DFT results

At the r2SCAN level, gallium(III) antimonide (GaSb) [F-43m] ([111] compression with full transverse and shear relaxation) shows a distance between the Ga-Sb neighbours that the load stretches most (at 0% compressive strain) of 2.657 Å, a distance between the Ga-Sb neighbours that the load stretches most (at 0.8% compressive strain) of 2.655 Å, a distance between the Ga-Sb neighbours that the load stretches most (at 2% compressive strain) of 2.652 Å, a distance between the Ga-Sb neighbours that the load stretches most (at 4% compressive strain) of 2.648 Å, a distance between the Ga-Sb neighbours that the load stretches most (at 6% compressive strain) of 2.646 Å and a distance between the Ga-Sb neighbours that the load stretches most (at 8% compressive strain) of 2.644 Å.